crystal	system	method	remark	result
the reaction CCHCHCHCCH2CH2CHO* → CCHCHCHCCH2CH2CO* + H* on Rh(111)	-	optB88-vdW//rev-vdW-DF2	the same calculation in rev-vdW-DF2 missed its lab check	Ea from the adsorbed reactant 0.20 eV
formation of W(N(CH3)2)* and N(CH3)2* from W(N(CH3)2)2* on the W(110) slab	-	r²SCAN+rVV10//rev-vdW-DF2	the same calculation in rev-vdW-DF2 missed its lab check	Ea from the adsorbed reactant 1.35 eV
the reaction CH3CN* → CH2CN* + H* on Al/Co-terminated CoAl(110)	-	rev-vdW-DF2	this method missed its lab check	Ea from the adsorbed reactant 1.41 eV; apparent activation barrier, referenced to the gas-phase reactant -0.76 eV
elementary step SiCl2SiCl3* + * → SiCl3* + SiCl2* on Si-terminated TaSi2(10-12)	-	rev-vdW-DF2	this method missed its lab check	Ea from the adsorbed reactant 0.56 eV
decomposition SiH2Cl2* → SiHCl2* + H* over MnP-structured RhSi (011), Si termination, axes b < a < c	-	r²SCAN+rVV10//rev-vdW-DF2	the same calculation in rev-vdW-DF2 missed its lab check; the top lies below the separated reactants or products	Ea from the adsorbed reactant -0.02 eV; apparent activation barrier, referenced to the gas-phase reactant -0.54 eV
the reaction BH2OCH(CH2N(CH3)2)(CH3)* → BHOCH(CH2N(CH3)2)(CH3)* + H* on Ni(111)	-	rev-vdW-DF2	this method missed its lab check	Ea from the adsorbed reactant 0.01 eV; apparent activation barrier, referenced to the gas-phase reactant -1.71 eV
Al(C2H5)I2* → Al(C2H5)I* + I* on Al/Sc-terminated Al3Sc(111)	-	optB88-vdW//rev-vdW-DF2	the same calculation in rev-vdW-DF2 missed its lab check	Ea from the adsorbed reactant 0.13 eV; apparent activation barrier, referenced to the gas-phase reactant -2.25 eV
NH3* → NH2* + H* on Ir(111) precovered with 5.8 NH/nm²	surface cell area 1.03 nm²	optB88-vdW//rev-vdW-DF2	the same calculation in rev-vdW-DF2 missed its lab check on clean surfaces' barriers	Ea from the adsorbed reactant 1.07 eV; Ea,rev (from separately adsorbed products) 0.71 eV; apparent activation barrier, referenced to the gas-phase reactant 0.45 eV; change in apparent activation energy relative to the clean surface, both measured from the gas phase 0.40 eV
the reaction Mo(HCl)N* → MoN* + HCl* on Mo/N-terminated β-Mo2N(001)	-	r²SCAN+rVV10//rev-vdW-DF2	the same calculation in rev-vdW-DF2 missed its lab check	Ea from the adsorbed reactant 0.40 eV
dissociation of adsorbed WBr into adsorbed W and Br on Si-terminated tetragonal WSi2(112)	-	r²SCAN+rVV10//rev-vdW-DF2	the same calculation in rev-vdW-DF2 missed its lab check	Ea from the adsorbed reactant 1.33 eV
reaction Ni(cyclo[C(CHCH3)CHCHCHCH])* → Ni* + cyclo[C(CHCH3)CHCHCHCH]* on Ni-terminated δ-Ni2Si(100) (axes b < a < c)	-	r²SCAN+rVV10//rev-vdW-DF2	the same calculation in rev-vdW-DF2 missed its lab check	Ea from the adsorbed reactant 1.02 eV
the reaction BC* → B* + C* on Ru(10-15)	-	optB88-vdW//rev-vdW-DF2	the same calculation in rev-vdW-DF2 missed its lab check	Ea from the adsorbed reactant 1.11 eV